Simulation summary

When AlBNP [P-6m2, no. 187] (-2% uniaxial strain along [11-20]) is calculated with DFT-r2SCAN, the calculated band gap is 0.27 eV.